DFT results

We ran DFT (PBEsol) on Cd2Mg5S4Se3 (R3m) and found that its ΔE$_f$ is -1.11 eV/atom.
We ran r2SCAN+D3(BJ) on Ta$_2$WS$_4$Te$_2$ (P3m1) and found that its ΔE$_f$ is -0.84 eV/atom.
We ran DFT (PBEsol) on BaVNiP$_2$ (I$\bar{4}$m2) and found that its ΔE$_f$ is -0.94 eV/atom.
When LaV$_2$B$_2$ (I4/mmm) is calculated with OFR2, the ΔE$_f$ is -0.22 eV/atom.